DFT results

Q: What does HISS give for a vacant O site with 2 neighboring Hf exchanged for 2 La near the boundary between an amorphous HfO2 film and the underlying amorphous SiO2 (2.7 Å from interface 1 on the amorphous HfO2 side) (remark: one site in one model; a metastable level in HSE06; includes a wider rearrangement of the stack; involves a charge at which the stack's own anions bond to each other; the same calculation in HSE06 missed its lab check)?
A: The transition level above valence band of amorphous HfO2 (+2/+1) is 2.30 eV.

Q: What does TASK give for interstitial-type O defect near the boundary of non-crystalline HfO2 on non-crystalline Al2O3 (in Al2O3 (amorphous), d = 1.9 Å from interface 1, bonded neighbours 1 Al + 2 Hf and 2 Al + 1 Hf in charge states +2 and -2, respectively) (remark: one site in one model; the glass itself may hold the carrier; the defect moves or rebonds away from this site; not converged with the cell's size; its depth differs with its charge; the same calculation in HSE06 missed its lab check)?
A: The transition level above valence band of amorphous HfO2 (+2/0) is 0.29 eV.